Calculated properties

According to DD-r²SCAN, Mn on a lattice site (MnSi) in Si (net spin 4 μB at charge -1 and 5 μB at charge -2) (remark: from an extrapolated curve; such barriers missed their lab check, and real ones can be far lower) has a classical capture barrier from the configuration-coordinate curves (hole capture at charge -2) of 2.19 eV.
According to r2SCAN, a Ti interstitial (Ti_i) in GaN (net spin 0 μB at charge +4 and 1 μB at charge +3) (remark: from an extrapolated curve; such barriers missed their lab check, and real ones can be far lower) has a classical capture barrier from the configuration-coordinate curves (electron capture at charge +4) of 0.73 eV.
According to r2SCAN, Hg on Si's site in β-Si3N4 [P63/m] (net spin 1 μB at charge -3 and 0 μB at charge -4) (remark: it has rearranged away from the named sites; one charge is never the lowest (negative U); an unsure charge correction; such barriers missed their lab check, and real ones can be far lower) has a classical capture barrier from the configuration-coordinate curves (electron capture at charge -3) of 0.00 eV and a Marcus capture barrier (electron capture at charge -3) of 0.00 eV.
According to r2SCAN, interstitial H next to interstitial N in monoclinic HfO2 [P21/c] (net spin 0 μB at charge +2 and 1 μB at charge +1, in a metastable form at charge +1) (remark: a lower electronic state was found; one charge is never the lowest (negative U); one vibration describes it poorly; from an extrapolated curve; such barriers missed their lab check, and real ones can be far lower) has a classical capture barrier from the configuration-coordinate curves (electron capture at charge +2) of 0.19 eV.
At the DD-r²SCAN level, a vacant In site (VIn) in GaInO4Zn [P2/m] (with its cations ordered, on the In site with 6 O neighbours at a mean 2.19 Å, net spin 1 μB at charge -2 and 0 μB at charge -3) (remark: such barriers missed their lab check, and real ones can be far lower) shows a classical capture barrier from the configuration-coordinate curves (electron capture at charge -2) of 0.07 eV, a Marcus capture barrier (electron capture at charge -2) of 0.10 eV and a Marcus capture barrier (hole capture at charge -3) of 0.17 eV.
At the HSE06 level, Zr on Si's site in alpha-quartz SiO2 [P3221] (net spin 0 μB at charge 0 and 1 μB at charge -1) (remark: the same atoms are lower as another defect; such barriers missed their lab check, and real ones can be far lower) shows a classical capture barrier from the configuration-coordinate curves (electron capture at charge 0) of 0.28 eV.
According to HISS, C-site Be (BeC) in 4H-CSi (on the quasi-cubic site of C, net spin 2 μB at charge 0 and 1 μB at charge -1) (remark: the same atoms are lower as another defect; the spin is unsure; from an extrapolated curve; such barriers missed their lab check, and real ones can be far lower) has a classical capture barrier from the configuration-coordinate curves (electron capture at charge 0) of 0.81 eV and a classical capture barrier from the configuration-coordinate curves (hole capture at charge -1) of 1.35 eV.
According to HISS, Ga-site Fe (FeGa) in beta-Ga2O3 (on the Ga site with 6 O neighbours at a mean 2.00 Å, net spin 5 μB at charge 0 and 4 μB at charge -1) (remark: this level is far from its measurements; such barriers missed their lab check, and real ones can be far lower) has a classical capture barrier from the configuration-coordinate curves (electron capture at charge 0) of 0.02 eV and a Marcus capture barrier (electron capture at charge 0) of 0.02 eV.
According to r2SCAN, O-site P (PO) in α-Al2O3 [R-3c] (net spin 0 μB at charge +5 and 1 μB at charge +4) (remark: it has rearranged away from the named sites; an unsure charge correction; such barriers missed their lab check, and real ones can be far lower) has a classical capture barrier from the configuration-coordinate curves (hole capture at charge +4) of 0.00 eV and a Marcus capture barrier (hole capture at charge +4) of 0.00 eV.